DFT results

1. ZrSiO4 (I41/amd, No. 141), Mo dopant on a Si site (MoSi): r2SCAN (remark: the spin is unsure) local moment on the Mo atom (charge +1, in its PAW sphere) 0.73 μB, local moment on the Mo atom (charge 0, in its PAW sphere) 1.49 μB, local moment on the Mo atom (charge -1, in its PAW sphere) 2.25 μB, local moment on the Mo atom (charge -3, in its PAW sphere) 1.03 μB